Calculated properties

[r2SCAN+rVV10] Ir(111) surface with a 1/4 ML (2×2) oxygen overlayer in fcc hollow sites, O atom (bonded to H and O; donating an H bond to O) of intact adsorbed H2O2, coverage = 0.98/nm2 (remark: at best metastable, as a reacted form is lower): O-H bond distance = 0.98 Å, O-O bond distance = 1.46 Å, length of the hydrogen bond donated to oxygen, measured between H and the acceptor = 1.86 Å, height along the surface normal, measured from the adsorbate-free slab's topmost heavy atom = 1.9 Å
[r2SCAN+rVV10] α-cristobalite SiO₂(101) with 4.9 Q³ silanols/nm², surface O atom (bonded to H and Si, and to Hf of the adsorbate; donating an H bond to O; level with the adsorbate-free surface's top heavy atom) beside the adsorbed product of the step O-Hf(NEtMe)3* + N2H4 → O-Hf(NEtMe)2(NHNH2)* + HNEtMe (earlier: Hf(NEtMe)4 binds at O-H and loses NEtMe as HNEtMe), coverage = 0.61/nm2 (remark: the product may have lower forms): O-H bond distance = 0.97 Å, O-Si bond distance = 1.69 Å, O(surface)-Hf(adsorbate) bond distance = 2.38 Å, length of the hydrogen bond donated to oxygen, measured between H and the acceptor = 2.09 Å
[r2SCAN+rVV10] Ru(0001) with a quarter monolayer of atomic oxygen adsorbed at hcp hollows in a (2×2) arrangement, O atom (bonded to H and C; donating an H bond to O) of intact adsorbed EtCOOH, coverage = 0.99/nm2: O-H bond distance = 1.00 Å, O-C bond distance = 1.31 Å, length of the hydrogen bond donated to oxygen, measured between H and the acceptor = 1.63 Å, height along the surface normal, measured from the adsorbate-free slab's topmost heavy atom = 2.2 Å
[r2SCAN+rVV10] clean amorphous InGaZnO₄ surface, O atom (bonded to H and C, and to Zn of the surface; donating an H bond to O) of intact adsorbed MeOH, coverage = 0.86/nm2 (remark: one small patch, and a learned potential made the glass): O-H bond distance = 1.02 Å, O-C bond distance = 1.44 Å, length of the O-Zn bond to the substrate = 2.02 Å, length of the hydrogen bond donated to oxygen, measured between H and the acceptor = 1.62 Å, height along the surface normal, measured from the adsorbate-free slab's topmost heavy atom = 0.2 Å
[r2SCAN+rVV10] hydroxyl-terminated MgO(111) with 13.1 bridging OH groups per square nanometer, surface O atom (bonded to H and 3 Mg, and to O of the adsorbate; donating 2 H bonds to O; 0.2 Å above the adsorbate-free surface's top heavy atom) beside adsorbed atomic O, coverage = 1.09/nm2 (remark: at best metastable, as a reacted form is lower): O-H bond distance = 0.97 Å, smallest bonded O–Mg distance = 2.19 Å, longest O–Mg bond = 2.31 Å, d(O–O) to the adsorbate = 1.50 Å, H-to-acceptor separation in the shortest hydrogen bond donated to oxygen = 2.18 Å
[r2SCAN+rVV10] hydroxylated α-Al₂O₃(0001) surface with 15.3 bridging OH groups per nm², surface O atom (bonded to H and 2 Al, and to Zn of the adsorbate; donating 2 H bonds to O; level with the adsorbate-free surface's top heavy atom; one of 2 alike) beside intact adsorbed ZnCl2, coverage = 0.73/nm2: O-H bond distance = 0.99 Å, smallest bonded O–Al distance = 1.87 Å, longest O–Al bond = 2.00 Å, O(surface)-Zn(adsorbate) bond distance = 2.06 Å, H-to-acceptor separation in the shortest hydrogen bond donated to oxygen = 1.93 Å
[RPBE] diamond-cubic Ge (Fd-3m), interstitial H next to interstitial O, at the measured lattice, charge +1, C2 symmetry: d(O–H) at the defect (64-atom host supercell, 1 k-point) = 0.985 Å
[r2SCAN+rVV10] clean CoSi₂(111) with the surface stacking sequence Si/Co/Si, O atom (in OH; bonded to H, and to Si of the surface) of reacted HCOOH (split into OH (on Si) and CHO (on Co and Si)), coverage = 0.91/nm2 (remark: other products may be lower): O-H bond distance = 0.96 Å, length of the O-Si bond to the substrate = 1.66 Å, height along the surface normal, measured from the adsorbate-free slab's topmost heavy atom = 1.7 Å
[r2SCAN] zinc-blende SiGe (F-43m), interstitial H next to interstitial O, an ordered alloy, charge +1, C1 symmetry (remark: further local modes may be missing): d(O–H) at the defect (64-atom host supercell, 1 k-point) = 0.980 Å, net integrated spin magnetization = 0 μ_B
[r2SCAN+rVV10] hydroxylated β-Ga2O3(010), with 5.8 terminal OH and 5.8 bridging OH per nm², surface O atom (bonded to H and Ga, and to Ga of the adsorbate; 0.3 Å below the adsorbate-free surface's top heavy atom) beside the adsorbed product of the step O-H* + GaMe3 → O-GaMe2* + CH4, coverage 0.73 per nm² (remark: the product may have lower forms): O-H bond distance = 0.97 Å, O-Ga bond distance = 1.91 Å, O(surface)-Ga(adsorbate) bond distance = 2.00 Å
[r2SCAN+rVV10] pristine (1̄11) facet of m-ZrO₂, surface O atom (bonded to H and 2 Zr; 0.1 Å above the adsorbate-free surface's top heavy atom) beside reacted acetic acid (split into C2H3O2 (on Zr) and H (on O)), coverage = 0.75/nm2 (remark: other products may be lower): O-H bond distance = 0.96 Å, smallest bonded O–Zr distance = 2.15 Å, longest O–Zr bond = 2.19 Å
[r2SCAN+rVV10] (0001) face of wurtzite-structure ZnO after hydroxylation, carrying 5.6 OH bridges per nm², surface O atom (bonded to H and 2 Zn; accepting an H bond from O; 0.1 Å above the adsorbate-free surface's top heavy atom) beside reacted HF (split into F (on Zn) and H (on O)), coverage = 0.92/nm2 (remark: the slab has an unscreened polarization field; other products may be lower): O-H bond distance = 0.96 Å, smallest bonded O–Zn distance = 2.08 Å, longest O–Zn bond = 2.10 Å, H-to-acceptor distance in the hydrogen bond received from oxygen = 1.73 Å
[r2SCAN+rVV10] aminated m-HfO₂(001) (3.8 μ-NH₂ nm⁻², 3.8 μ-OH nm⁻²), surface O atom (bonded to H and 2 Hf; donating an H bond to Br; 0.4 Å below the adsorbate-free surface's top heavy atom) beside reacted HBr (split into Br (on Hf) and H (on O)), coverage = 0.95/nm2 (remark: the surface is metastable, as it has a lower form; other products may be lower): O-H bond distance = 0.98 Å, smallest bonded O–Hf distance = 2.05 Å, longest O–Hf bond = 2.14 Å, length of the hydrogen bond donated to bromine, measured between H and the acceptor = 2.22 Å
[r2SCAN+rVV10] hydroxylated anatase TiO2(001), with 4.7 terminal OH per nm², surface O atom (bonded to H and Ti, and to Ti of the adsorbate; 0.5 Å above the adsorbate-free surface's top heavy atom) beside the adsorbed product of the step O-TiCl3* + H2O → O-TiCl2(OH)* + HCl (earlier: TiCl4 binds at O-H and loses Cl as HCl), coverage 0.78 per nm² (remark: the real surface's full reconstruction is left out; the product may have lower forms): O-H bond distance = 0.96 Å, O-Ti bond distance = 1.99 Å, O(surface)-Ti(adsorbate) bond distance = 1.96 Å
[r2SCAN+rVV10] Si(111) with a full monolayer of OH in on-top sites, surface O atom (bonded to H and Si, and to Hf of the adsorbate; 0.1 Å below the adsorbate-free surface's top heavy atom; one of 2 alike) beside the adsorbed product of the step O-H* + HfCl4 → O-HfCl3* + HCl, coverage = 0.87/nm2 (remark: an idealized termination; the product may have lower forms): O-H bond distance = 0.97 Å, O-Si bond distance = 1.72 Å, O(surface)-Hf(adsorbate) bond distance = 2.32 Å
[r2SCAN+rVV10] (0001) face of SiC (4H polytype) bearing one OH per uppermost Si atom, surface O atom (bonded to H and Si, and to Hf of the adsorbate; donating an H bond to O; level with the adsorbate-free surface's top heavy atom; one of 3 alike) beside intact adsorbed HfBr4, coverage = 1.02/nm2 (remark: an idealized termination): O-H bond distance = 0.98 Å, O-Si bond distance = 1.69 Å, O(surface)-Hf(adsorbate) bond distance = 2.29 Å, length of the hydrogen bond donated to oxygen, measured between H and the acceptor = 2.23 Å
[r2SCAN+rVV10] clean Ta(110) surface, O atom (bonded to H and C, and to 2 Ta of the surface) of intact adsorbed MeOH, coverage = 0.81/nm2 (remark: at best metastable, as a reacted form is lower): O-H bond distance = 0.98 Å, O-C bond distance = 1.47 Å, minimum O–Ta bond distance to the substrate = 2.38 Å, longest adsorbate–surface O–Ta bond = 2.40 Å, height along the surface normal, measured from the adsorbate-free slab's topmost heavy atom = 1.9 Å
[r2SCAN+rVV10] a-Ta₂O₅ functionalized with OH at 4.7 groups/nm², O atom (in Cl2HHfO; bonded to H and Hf; accepting an H bond from O) of the adsorbed product of the step O-HfCl3* + H2O → O-HfCl2(OH)* + HCl (earlier: HfCl4 binds at O-H and loses Cl as HCl), coverage = 0.79/nm2 (remark: one small patch, and a learned potential made the glass; the surface is metastable, as it has a lower form; the product may have lower forms): O-H bond distance = 0.96 Å, O-Hf bond distance = 2.00 Å, H-to-acceptor distance in the hydrogen bond received from oxygen = 1.54 Å, height along the surface normal, measured from the adsorbate-free slab's topmost heavy atom = 0.0 Å
[r2SCAN+rVV10] (111) facet of In₂O₃ in the bixbyite structure, hydroxylated to 3.4 bridging OH per nm², surface O atom (bonded to H and In, and to Hf of the adsorbate; 0.8 Å above the adsorbate-free surface's top heavy atom) beside the adsorbed product of the step O-H* + HfCl4 → O-HfCl3* + HCl, coverage = 0.56/nm2 (remark: the product may have lower forms): O-H bond distance = 0.96 Å, O-In bond distance = 2.17 Å, O(surface)-Hf(adsorbate) bond distance = 2.13 Å
[r2SCAN+rVV10] clean Co(0001) surface, O atom (bonded to H and C) of intact adsorbed HCOOH, coverage = 1.19/nm2: O-H bond distance = 1.00 Å, O-C bond distance = 1.30 Å, height along the surface normal, measured from the adsorbate-free slab's topmost heavy atom = 3.0 Å
[r2SCAN+rVV10] TiN(100) (clean surface), O atom (bonded to H and C, and to Ti of the surface; donating an H bond to N) of intact adsorbed iPrOH, coverage = 0.86/nm2: O-H bond distance = 0.97 Å, O-C bond distance = 1.45 Å, length of the O-Ti bond to the substrate = 2.28 Å, length of the hydrogen bond donated to nitrogen, measured between H and the acceptor = 2.20 Å, height along the surface normal, measured from the adsorbate-free slab's topmost heavy atom = 2.2 Å
[r2SCAN+rVV10] AlN(101̄0) (clean surface), O atom (in OH; bonded to H, and to Al of the surface) of reacted H2O (split into OH (on Al) and H (on N)), coverage = 1.08/nm2 (remark: other products may be lower): O-H bond distance = 0.96 Å, length of the O-Al bond to the substrate = 1.72 Å, height along the surface normal, measured from the adsorbate-free slab's topmost heavy atom = 1.8 Å
[r2SCAN+rVV10] Mo(110), with half a layer of O in threefold hollows (2×1), O atom (in OH; bonded to H, and to 3 Mo of the surface) of the adsorbed product of the step H2O → OH* + H* (H2O dissociates at a bond to H), coverage 0.89 per nm² (remark: the product may have lower forms): O-H bond distance = 0.97 Å, minimum O–Mo bond distance to the substrate = 2.10 Å, longest adsorbate–surface O–Mo bond = 2.25 Å, height along the surface normal, measured from the adsorbate-free slab's topmost heavy atom = 0.3 Å